Simulation summary

DFT-r2SCAN gives the N-for-O substitution in amorphous Ga-Zn oxide with 1 Ga to every 5 Zn (O site originally coordinated by Ga (1.81 Å) and two Zn (1.86, 1.92 Å), E_F at the CBM, referenced to ½N2 and ½O2) (remark: a learned potential made the glass; not checked against measurements, and a related check on crystals missed; one site in one model) a formation energy in charge state -1 of 4.16 eV.